Simulation summary

Crystal  Space group  Case  Functional  Remark  Result  observed
Ca2ZrMnO6  Fm-3m  on the lattice of Sr2ZrMnO6  DD-PBE0  -  calculated band gap 3.3 eV  -
O2Ti  #31  fixed HfO2 cell  DD-RSH-CAM+SOC  -  calculated band gap 4.0 eV  unstrained O2Ti (tetragonal): band gap 3.1 eV
ordered Cd0.375Mg0.625S0.75Se0.25  #156  -  DFT-PBEsol  -  bulk modulus 56 GPa  -
D019 GeMn3  -  -2.25% [0001] uniaxial strain  AM05  -  density of states within about 0.2 eV of the Fermi level 1.237 states/eV per atom; spin polarisation near the Fermi level -4.34 %; largest spin moment on one atom 2.916 μB  unstrained GeMn3 (D0_19, P63/mmc): ordered moment 2.4 μB (for Mn, 77 K, composition Mn3.4Ge)
CsKSb2SSe3  P1  -  DFT-PBEsol  -  mean electron mass 0.54 m_e  -
BaCaAu2Sb2  P-3m1  -  DFT-PBEsol  -  shear modulus (Hill average) 30.25 GPa; Young's modulus (Hill average) 76.61 GPa; elastic constant C11 134.3 GPa; elastic constant C12 58.69 GPa; elastic constant C13 27.41 GPa; elastic constant C33 56.42 GPa  -
BaAg2Al  R-3m  -  DFT-PBEsol  -  calculated band gap 0.0 eV  -
CaCdSe2  #123  -  MACE-MPA-0 (machine-learned potential)  -  volume 25 Å³/atom  -
CdF6Si  #148  -  AM05  without LO-TO splitting  top optical phonon 721 cm-1  -
BaFSi  #166  -  DFT (r2SCAN)  -  volume 23 Å³/atom  -
CuRu2Ti6Zn3  #65  -  PET-OMat-S (machine-learned potential)  -  bulk modulus 138 GPa  -
GeO3Zn  #38  -  DFT-PBEsol  -  lowest optical phonon at the zone centre (negative if imaginary) 42.18 cm⁻¹  -
Mo3Rh  #223  -  SevenNet-0 (machine-learned potential)  -  volume 16 Å³/atom  -
CdMg2S2Se  #36  -  DFT-PBEsol  -  mean electron mass 0.21 m_e  -
BiSbSe5Sn2  #160  -  BEEF-vdW  -  density of states within about 0.2 eV of the Fermi level 0.099 states/eV per atom  -
Ca4Po3Te  #221  +2.4% (001) biaxial strain  DD-r2SCANH  -  calculated band gap 2.7 eV  -